## Fe3Al [Fm-3m], Sn substituting for Al, 25% Sn
DFT-PBE results
DOS near E_F (about ±0.4 eV): 0.893 states/eV per atom
DOS spin polarization near E_F: -39.94 %
total spin magnetic moment of the cell: 24.24 Bohr magnetons
largest on-site spin moment: 2.514 Bohr magnetons

## V3Sb2 [R-3m, rhombohedral]
DFT (LDA) results
DOS near E_F (about ±0.4 eV): 0.793 states/eV per atom

## Fe3Co3O8 [R-3m, rhombohedral], Ni incorporated on the Fe sublattice (6-fold site), 1 in 6
DFT-PBE results
DOS near E_F (about ±0.4 eV): 0.636 states/eV per atom
DOS spin polarization near E_F: -61.32 %
total spin magnetic moment of the cell: 19.35 Bohr magnetons
largest on-site spin moment: 3.588 Bohr magnetons

## BaPt5 [P6/mmm, hexagonal], under -1.5% of biaxial strain in the (0001) plane
SCAN results
DOS near E_F (about ±0.4 eV): 0.581 states/eV per atom

## face-centered cubic Ac
SCAN results
DOS near E_F (about ±0.4 eV): 1.586 states/eV per atom

## NbRuAl2 [I-4m2, tetragonal]
DFT-PBE results
DOS near E_F (about ±0.4 eV): 0.527 states/eV per atom

## VMo3Co4Si4 [P-43m, cubic]
DFT-PBE results
remark: doubtful
DOS near E_F (about ±0.4 eV): 0.922 states/eV per atom
DOS spin polarization near E_F: 31.16 %

## ZrTi2O [Cmmm, orthorhombic], neutral vacancy on the Zr sublattice (4-fold site), 32-atom cell
DFT-PBE results
DOS near E_F (about ±0.4 eV): 0.834 states/eV per atom

## Hf3Rh3SiGe2 [P-6, hexagonal]
DFT (LDA) results
DOS near E_F (about ±0.4 eV): 0.562 states/eV per atom

## eta-MgZn2 [P63/mmc], Cd substituting for Mg, 1 in 12
DFT-PBEsol results
DOS near E_F (about ±0.4 eV): 0.252 states/eV per atom

## anti-CdI2-type Ta2C, neutral interstitial Ta, 27-atom cell
optB88-vdW results
DOS near E_F (about ±0.4 eV): 0.331 states/eV per atom

## HfAlN [Pmn21], C substituting for N, 12.5% C
DFT (r2SCAN) results
DOS near E_F (about ±0.4 eV): 0.166 states/eV per atom